Calculated properties

## bare Cu(111), reaction AlH3(NMe3) → AlH3* + NMe3* (AlH3(NMe3) = trihydrido(trimethylamine)aluminium) at a full inhibitor layer of aniline (bound by aniline → C6H6N* + ½ H2; 5.4 per nm²), 1.48 nm² cell
optB88-vdW//r²SCAN+rVV10 results
remark: not checked against measurements; a surface atom is drawn up, over an unknown barrier; an inhibitor lifts off the surface, over an unknown barrier; from a constrained structure, not a true saddle; includes a rearrangement of the surface; other bonds change too
apparent activation energy relative to the separated reactants: 1.59 eV
activation energy E_a referenced to the adsorbed state: 2.03 eV
TS energy on the inhibited surface relative to that on the uninhibited surface, each at its best site: 2.33 eV

## (101)-oriented α-cristobalite SiO₂ with surface Si–H species at an areal density of 4.9 nm⁻², reaction Ru(PhEt)(Et-chd) → RuC16H22(H)* (in which its Ru-C bond parts, with what it took from the surface in brackets; Ru(PhEt)(Et-chd) = (1-ethyl-1,4-cyclohexadiene)(ethylbenzene)ruthenium), in-plane cell area 1.63 nm²
HSE06-D3(BJ)//r²SCAN+rVV10 results
remark: not checked against measurements
reaction energy from the separated reactants to the adsorbed products: -0.53 eV

## clean molybdenum (110) surface, bis(cyclopentadienyl)dimethylhafnium adsorbed, in-plane cell area 1.12 nm²
transition-state theory on r²SCAN+rVV10 results
remark: the adsorbed molecule has a nearly broken bond
Arrhenius E_a for molecular desorption at 250 °C: 2.29 eV
log10 A (s⁻¹), molecular desorption, 250 °C: 19.7
base-10 logarithm of the rate constant for desorption of the intact molecule in s⁻¹ at 150 °C: -7.6
base-10 logarithm of the rate constant for desorption of the intact molecule in s⁻¹ at 250 °C: -2.4
base-10 logarithm of the rate constant for desorption of the intact molecule in s⁻¹ at 350 °C: 1.2
base-10 logarithm of the rate constant for desorption of the intact molecule in s⁻¹ at 450 °C: 3.7

## bare Ru(0001), reaction C5H9O2* + H2 → tBuCOOH + H* at a full inhibitor layer of pivalic acid (bound by tBuCOOH → C5H9O2* + ½ H2; 3.8 per nm²), 1.57 nm² cell
r²SCAN+rVV10 results
remark: this method missed its lab check on layers' densities and losses
apparent activation energy relative to the separated reactants: 0.11 eV
reaction energy from the separated reactants to the adsorbed products: -0.28 eV
overall reaction energy, separated reactants to separated products: 0.90 eV
desorption energy E_des of the gas-phase product: 1.19 eV

## amorphous HfO2 with 6.7 OH per nm², reaction MoCp2H2 → MoH(C5H5)2* + H* (MoCp2H2 = bis(cyclopentadienyl)dihydridomolybdenum), 1.19 nm² cell, gas at 10 Pa
transition-state theory on optB88-vdW//r²SCAN+rVV10 results
remark: r2SCAN+rVV10 missed its lab check on sticking probabilities; from a constrained structure, not a true saddle; one patch of a glass that a learned potential made; the product can fall back, so it assumes a further step that takes 1 s; with estimated vibrations
log10(net TOF / s⁻¹) at 150 °C, without competing reactions: -18.8
log10(net TOF / s⁻¹) at 250 °C, without competing reactions: -16.0
log10(net TOF / s⁻¹) at 350 °C, without competing reactions: -15.7
log10(net TOF / s⁻¹) at 450 °C, without competing reactions: -15.5

## amorphous WO3 with 4.1 OH per nm² (a model of tungsten's native oxide), reaction C6H11* + H2 → C6H12 + H* at a full inhibitor layer of 3-hexyne (bound by hexyne + H* → C6H11*; 2.7 per nm²), 1.46 nm² cell
optB88-vdW//r²SCAN+rVV10 results
remark: r2SCAN+rVV10 missed its lab check on layers' densities and losses; an approximate top, which may be no true saddle; one patch of a glass that a learned potential made
activation energy E_a referenced to the adsorbed state: 2.66 eV
apparent activation energy relative to the separated reactants: 2.58 eV

## clean c-TaN(100), distorted, reaction MoO2(acac)2 → C10H13MoO6* + H* (by C-H scission, on the surface's metal atoms; MoO2(acac)2 = bis(acetylacetonato)dioxomolybdenum), A = 1.54 nm², P = 10 Pa
transition-state theory on rev-vdW-DF2//r²SCAN+rVV10 results
remark: this method missed its lab check on sticking probabilities; a structure isn't fully relaxed; crowded by its periodic images; its electronic state is in doubt; other bonds change too; the adsorbed molecule has a nearly broken bond; the ideal slab's distortion is peculiar to this cell
Arrhenius activation energy of the reaction from the adsorbed state at 250 °C: 0.37 eV
log10 of the rate constant from the adsorbed state in s⁻¹ at 250 °C: 8.4

## bare Ir(111), reaction C4H9S* → C4H8 + SH* at a full inhibitor layer of butanethiol (bound by BuSH → C4H9S* + ½ H2; 5.7 per nm²), 1.59 nm² cell
r²SCAN+rVV10 results
remark: a structure isn't fully relaxed
d_TS(H–S) of the bond formed in the reaction: 1.61 Å
S–C separation at the saddle point for the bond that breaks: 3.46 Å
C–H separation at the saddle point for the bond that breaks: 1.37 Å
lower bound on ν_imag of the transition state: 678 cm⁻¹

## Si(100)-(2×1), with one H on each dimer atom, carrying the product of Ru(chd)(CO)3 → Ru(chd)(CO)2* + CO, H2 adsorbed, A = 1.18 nm², P = 10 Pa
transition-state theory on HSE06-D3(BJ)//r²SCAN+rVV10 results
remark: not checked against measurements
log10 of the equilibrium site occupancy (fraction of sites) by the intact molecule at 250 °C, neglecting reactions: -7.3

## clean rhodium (111) surface, reaction MoO2Cl2 → MoO2Cl* + Cl* at a full inhibitor layer of (dimethylamino)trimethylsilane (bound by SiMe3(NMe2) → SiC5H14N* + ½ H2; 2.0 per nm²), less one molecule per cell,, A = 0.99 nm², P = 10 Pa
transition-state theory on optB88-vdW//r²SCAN+rVV10 results
remark: not checked against measurements; an upper limit; its electronic state is in doubt; r2SCAN+rVV10's magnetism here may be an artefact; with estimated vibrations
log10 of the reaction probability per surface collision at 400 °C: 0.0

## TiN(100) (clean surface), reaction [C3H5O]* + Ru(tmm)(CO)3 → [C3H5O]Ru(tmm)(CO)2* + CO (Ru(tmm)(CO)3 = tricarbonyl(trimethylenemethane)ruthenium) at a full inhibitor layer of acetone (bound by acetone → C3H5O* + ½ H2; 3.4 per nm²), in-plane cell area 1.78 nm²
rev-vdW-DF2//r²SCAN+rVV10 results
remark: not checked against measurements
overall reaction energy, separated reactants to separated products: 1.67 eV

## hydroxylated wurtzite ZnO(0001), with 5.6 bridging OH per nm², reaction MoO2Cl2 → MoO2Cl* + Cl* at a full inhibitor layer of (dimethylamino)trimethylsilane (bound by SiMe3(NMe2) + H* → SiC3H9* + C2H7N; 2.8 per nm²), 1.44 nm² cell, gas at 10 Pa
transition-state theory on HSE06-D3(BJ)//r²SCAN+rVV10 results
remark: not checked against measurements; a product has no bond to the surface, and might desorb; a surface atom is drawn up, over an unknown barrier; from a constrained structure, not a true saddle; the polar slab has an unscreened field; the top may be a constrained point on the way into the layer; with estimated vibrations
log10 of the reverse rate constant in s⁻¹ at 400 °C: 4.2

## hydroxylated monoclinic ZrO2(-111), with 4.5 bridging OH per nm², carrying the product of O-H* + Ru(PhEt)(Et-chd) → O-Ru(PhEt)(Et-chd·H)*, reaction Ru(PhEt)(Et-chd·H)* + H2 → Ru(Et-chd·H)(H2)* + PhEt (with further changes of bonds, with the co-reactant's H-H bond parted), in-plane cell area 1.33 nm²
ωB97M-V//r²SCAN+rVV10 results
remark: not checked against measurements; a lower path may exist; an unconfirmed saddle; other bonds change too; the saddle may be that of another motion
activation energy E_a referenced to the adsorbed state: 1.33 eV
apparent activation energy relative to the separated reactants: 1.06 eV

## β-Si3N4(0001) with 6.0 OH and 6.0 NH per nm², carrying the product of O-H* + Mo(C6H6)2 → O-Mo(C6H6)(C6H6·H)*, reaction Mo(C6H6)(C6H6·H)* + H2 → MoH(C6H6)(C6H6·H)* + H* (with that H on an atom that held the fragment), A = 1.50 nm², P = 10 Pa
transition-state theory on optB88-vdW//r²SCAN+rVV10 results
remark: not checked against measurements; a by-product's leaving isn't counted; a higher saddle may lie on the way; a lower path may exist; a product has no bond to the surface, and might desorb; other bonds change too; the product can fall back, so it assumes a further step that takes 1 s; the slab has a lower form; with estimated vibrations
log10(net TOF / s⁻¹) at 150 °C, without competing reactions: -7.7
log10(net TOF / s⁻¹) at 250 °C, without competing reactions: -7.8
log10(net TOF / s⁻¹) at 350 °C, without competing reactions: -8.3
log10(net TOF / s⁻¹) at 450 °C, without competing reactions: -8.7

## W(110), with half a layer of O in threefold hollows (2×1), reaction MoCl5 → MoCl4* + Cl* at a full inhibitor layer of butanethiol (bound by BuSH → C4H9S* + ½ H2; 5.3 per nm²), 1.70 nm² cell, gas at 10 Pa
transition-state theory on rev-vdW-DF2//r²SCAN+rVV10 results
remark: not checked against measurements; a higher saddle may lie on the way; an inhibitor lifts off the surface, over an unknown barrier; an unconfirmed saddle; each molecule is taken to wait as the bound ion; includes a rearrangement of the surface; the adsorbed precursor is ionized, so this holds only at about one per cell; the inhibitors move aside, over an unknown barrier; with estimated vibrations
log10 of the rate constant from the adsorbed state in s⁻¹ at 400 °C: -5.1

## Cl-covered Si₀.₅Ge₀.₅(100)-(2×1) in which both atoms of every dimer carry one Cl each, reaction Cl* + PH2(tBu) → PH(tBu)* + HCl (PH2(tBu) = (tert-butyl)phosphine), in-plane cell area 1.22 nm²
rev-vdW-DF2//r²SCAN+rVV10 results
remark: not checked against measurements; one random arrangement of the alloy; the gaseous product is hardly bound there
reaction energy from the separated reactants to the adsorbed products: 0.39 eV